Compound, Symmetry, Case, Theory, Remark, Result
Cu, Fm-3m, "free-standing 3.93 nm thick (100) film, 22 atomic layers, 300 K, current along [011], by projection on atomic spheres", r²SCAN, -, "G_layer/G_total (ballistic, layer 7 from the top) 4.6 %; G_layer/G_total (ballistic, layer 8 from the top) 4.6 %; G_layer/G_total (ballistic, layer 9 from the top) 4.6 %; G_layer/G_total (ballistic, layer 10 from the top) 4.6 %; G_layer/G_total (ballistic, layer 11 from the top) 4.6 %"
V_O near the a-Al2O3/a-SiO2 interface, -, "layer: amorphous SiO2, distance from interface 1: 5.9 Å, bonded atoms: 2 Si", r²SCAN, one site in one model; one charge is only metastable; not converged with the cell's size; the same calculation in HSE06 missed its lab check, defect level (0/-1) above E_V of a-Al2O3 4.59 eV; defect level (-1/-2) above E_V of a-Al2O3 5.11 eV
O_i in a-In-Zn-O (In:Zn = 5:1), -, "at a site where it rests at charge 0 as a peroxide ion, with O bonded to In at 2.11 Å, In at 2.27 Å, and O bonded to Zn at 2.15 Å, In at 2.23 Å, In at 2.23 Å, Fermi level at the conduction band minimum, against ½O2", r²SCAN, "a learned potential made the glass; not checked against measurements, and a related check on crystals missed; one site in one model", formation energy in charge state 0 0.38 eV; formation energy in charge state -2 -0.12 eV
gas-phase ion-pair formation e⁻ + SiHMe2 → SiHMe⁺ + CH3⁻ + e⁻, -, -, B2GP-PLYP-D3(BJ)//ωB97X-D3(BJ), not checked against measurements, 0 K thermochemical threshold energy 10.98 eV
bilayer of α-In2Se3-type In2S3 (fourfold side down) sliding from AbBcA BcCaB to AbBcA CaAbC stacking, -, "site order: bottom to top, uppercase = anion", optB86b-vdW, "not checked against measurements; a layer's own planes slip at some shifts, so it may keep its form only by symmetry", lattice constant set equal to that of the freestanding monolayer 3.882 Å
gaseous Me-amd⁻, -, "singlet, anion of: the neutral radical of the N,N'-dimethylacetamidinato ligand", ωB97X-D3(BJ), -, lowest sum of Hirshfeld atomic charges over one CH3 group -0.09 e; highest q_Hirshfeld among the CH3 groups -0.07 e; charge on each nitrogen atom by Hirshfeld partitioning -0.36 e; Hirshfeld net atomic charge of the C with no bonded H neighbors 0.01 e
an O vacancy with added 2 H near the interface of amorphous SiO2 on amorphous InGaZnO4 (model 2), -, 0.5 Å into the amorphous InGaZnO4 from interface 2, TASK, one site in one model; the passivant doesn't stay bonded at the defect; a nearby site is lower; a lower state of another sort isn't counted; includes a wider rearrangement of the stack; an unsure charge correction; the same calculation in HSE06 missed its lab check, defect level (+4/+2) above E_V of a-InGaZnO4 1.33 eV
magnesium-doped wurtzite ZnO (16.7% of cation sites), -, "fully relaxed, single Zn40Mg8O48 SQS, single domain", r²SCAN+rVV10, not checked against measurements, "piezoelectric coefficient e33 1.38 C/m2; piezoelectric coefficient e31 -0.66 C/m2; piezoelectric coefficient e15 -0.51 C/m2; e31,eff of a substrate-clamped thin film -1.41 C/m2"
Al2O3 on Al0.25Ga0.75N(0001), -, Al atom (bonded to 3 O at 1.75 to 1.83 Å and 1 Al at 2.54 Å; 1.5 Å from the defect's centre; 3.1 Å into the amorphous Al2O3 from the interface at the N face (000-1) of Al0.25Ga0.75N) at an O vacancy (charge 0; 2.9 Å into the amorphous Al2O3 from the interface at the N face (000-1) of Al0.25Ga0.75N) in a stack, PBEsol ΔSCF on HSE06 geometries, atoms' shifts narrowly missed their lab check; one small model of the interface; the glass has partly ordered; the frozen core made Al's shifts 12% off in test molecules, XPS binding-energy shift of Al 2p from the same atom's defect-free value -0.67 eV; ΔE_B^initial(Al 2p) vs. the same atom without the defect -0.17 eV; final-state contribution to the Al 2p core-level shift relative to the same atom without the defect -0.50 eV
tetragonal tungsten monoboride, -, r2SCAN lattice parameters and atomic positions, LAK, -, average Fermi velocity 7.69 ×10⁵ m/s
Lu2Ni2Al, Immm, "structure optimized with r2SCAN, axes chosen so that c > b > a", PBEsol, -, ballistic conductance per unit area across the (001) plane 0.527 ×10¹⁵ S/m²; ballistic conductance per unit area across the (100) plane 0.686 ×10¹⁵ S/m²; ballistic conductance per unit area across the (010) plane 0.381 ×10¹⁵ S/m²; ballistic conductance per unit area across the (110) plane 0.609 ×10¹⁵ S/m²; ballistic conductance per unit area across the (101) plane 0.694 ×10¹⁵ S/m²; ballistic conductance per unit area across the (011) plane 0.435 ×10¹⁵ S/m²
diamond cubic Si, Fd-3m, "Zn on Si's site next to interstitial Na, in its lowest form at each charge", r²SCAN, -, "lowest eigenvalue of the elastic dipole tensor in charge state -1, with the Fermi level at the VBM (positive for lattice expansion) 9.1 eV; middle eigenvalue of the elastic dipole tensor, charge state -1, E_F at the valence band maximum (positive for lattice expansion) 9.1 eV; P_1 in the -1 charge state for E_F = E_v (elastic dipole principal values ordered P_1 ≥ P_2 ≥ P_3, positive for dilatation of the crystal) 9.7 eV"
gaseous MoI4, -, name: molybdenum tetraiodide, CCSD(T)//ωB97X-D3(BJ), "not checked against measurements; probably a little low, as the bonds to iodine come out too short", EA_v 2.38 eV; VDE (anion) 3.25 eV
monoclinic HfO2, P21/c, "C on O's site, on the O site with 3 Hf neighbours at a mean 2.08 Å, net spin 1 μB at charge +5 and 0 μB at charge +4", HISS, "it has rearranged away from the named sites; one charge is never the lowest (negative U); other motions may carry the capture; one vibration describes it poorly; such barriers missed their lab check, and real ones can be far lower", Marcus barrier for electron capture in charge state +5 0.21 eV
gallium mononitride (GaN), P6_3mc, "hexagonal wurtzite, one-dimensional strain perpendicular to (11-20), lateral cell dimensions kept constant", r²SCAN, -, length of the most stretched Ga–N bond at 0% tensile strain 1.949 Å; length of the most stretched Ga–N bond at 1.2% tensile strain 1.959 Å; length of the most stretched Ga–N bond at 3% tensile strain 1.975 Å; length of the most stretched Ga–N bond at 6% tensile strain 2.005 Å; length of the most stretched Ga–N bond at 9% tensile strain 2.038 Å; length of the most stretched Ga–N bond at 12% tensile strain 2.074 Å
H⁻ + CH2FCCH2⁺ ion-pair channel of gas-phase CH2FCH=CH2 under electron impact, -, parent molecule: 3-fluoropropene, B2GP-PLYP-D3(BJ)//ωB97X-D3(BJ), not checked against measurements, 0 K thermochemical threshold energy 12.13 eV
SiClN(CH3)2* ⟶ SiN(CH3)2* + Cl* dissociation on the mixed Ru/Si-terminated (110) facet of RuSi (CsCl type), -, -, harmonic transition-state theory on rev-vdW-DF2, this method missed its lab check on barriers, decadic logarithm of the forward rate coefficient in s⁻¹ at 200 °C 6.0; decadic logarithm of the forward rate coefficient in s⁻¹ at 300 °C 7.5; decadic logarithm of the forward rate coefficient in s⁻¹ at 400 °C 8.5; log10 of the backward rate constant in site⁻¹ s⁻¹ at 300 °C and unit coverages 10.5
tetragonal barium metatitanate, -, "substitutional zirconium impurity at the barium site, chemical potentials referenced to the elemental phases", rev-vdW-DF2 with HSE06 band edges, the perfect host is probably unstable at 0 K; not checked against measurements, energy of defect formation with the Fermi level at the gap centre -1.20 eV; equilibrium charge state for a mid-gap Fermi level 2 e
wurtzite GaN with Zn on 25% of the cation sites and Hf on 25% of the cation sites, -, "stress-free, one quasi-random Ga24Zn12Hf12N48 cell", PBEsol, not checked against measurements, stiffened longitudinal acoustic velocity along c 5.63 km s⁻¹
ordered Si0.5Ge0.5, F-43m, "struck Si lattice atom, primary knock-on atom with 4 bonds to germanium, 0 K simulation cell of 144 atoms, launched roughly 3° off [100] and 53° from head-on toward a bonded neighbor, launch line passing 1.8 Å from the germanium atom 4.2 Å ahead", r²SCAN molecular dynamics, not checked against measurements, displacement threshold energy E_d for creating a stable defect of any kind 18.0 eV; minimum recoil energy to create a vacancy–interstitial pair of either the recoiling atom or another atom 18.0 eV
gaseous Zr(NH2)2, -, name: diamidozirconium, ωB97X-D3(BJ), a ground state's spin is unsure, energy of zero-point vibrations 1.309 eV; lowest vibrational frequency in the harmonic approximation 130 cm-1; ω_max (harmonic) 3646 cm-1
adsorbate-free Pt(111), -, "one impact of a neutral 6.8 eV Xe atom, polar angle of incidence 45°, impact parameters of 1.40 Å and 1.12 Å with respect to two first-layer Pt atoms, surface temperature 0 K", r²SCAN molecular dynamics, "one trajectory, not a mean", "E_kin of the remaining atoms at the final time step (437 fs) 0.88 eV; rise in the system's potential energy when the run ends at 437 fs 1.30 eV; dissipated energy E_diss from damping that mimics the surrounding solid (end of run, 437 fs) 0.81 eV"
amorphous InGaZnO4, -, "O atom (bonded to 1 In and 3 Zn; 3.93 Å from the defect) at interstitial H (charge +1; as a hydroxyl; nearest metals Ga at 2.5 Å, Zn at 2.5 Å, Zn at 2.7 Å, Ga at 2.8 Å and Ga at 3.0 Å)", HSE06 on r²SCAN geometries, such values missed their lab check; a learned potential made the glass; includes a lasting rearrangement of the glass, electric quadrupole coupling constant C_Q of the O-17 nucleus 3.35 MHz
gas-phase reaction Ni(CO)2 → Ni(CO) + CO, -, -, r²SCAN-D4//PBE0-D3(BJ), this method missed its lab check, BDE at 298 K 222.5 kJ/mol